Calculated properties

harmonic transition-state theory on RPBE//rev-vdW-DF2 gives the reaction Si2H6* → SiH3SiH2* + H* on Mo(110) precovered with 2.9 (CH3)3CN per nm² (1.75 nm² cell) (remark: an adsorbed state may be short-lived; the saddle is mainly another motion than the bond's breaking) a log₁₀(k_−1/s⁻¹), reverse step, per site with θ = 1 for each reacting adsorbate, T = 300 °C of -9.5.
harmonic transition-state theory on rev-vdW-DF2 predicts that the reaction Al(iPr-amd)I* → Al(iPr-amd)* + I* on Al/Ni-terminated NiAl(110) (iPr-amd: N,N'-diisopropylacetamidinate) (remark: this method missed its lab check on barriers) has a log₁₀(k_−1/s⁻¹), reverse step, per site with θ = 1 for each reacting adsorbate, T = 300 °C of 10.1.
harmonic transition-state theory on RPBE//rev-vdW-DF2 predicts that the reaction Cl2* → 2 Cl* on Si-terminated C49-TiSi2(021) (axes a < c < b) (remark: no saddle, as the path falls straight to the products; a reactant or product has no intact minimum) has a log₁₀(k_−1/s⁻¹), reverse step, per site with θ = 1 for each reacting adsorbate, T = 300 °C of -19.3.
harmonic transition-state theory on r2SCAN+rVV10//rev-vdW-DF2 predicts that the reaction SiH2Cl2* → SiHCl2* + H* on Ir(111) (remark: the same calculation in rev-vdW-DF2 missed its lab check on barriers; it probably has a faster way to split; no saddle, as the path falls straight to the products; a reactant or product has no intact minimum) has a log₁₀(k_−1/s⁻¹), reverse step, per site with θ = 1 for each reacting adsorbate, T = 300 °C of 3.0.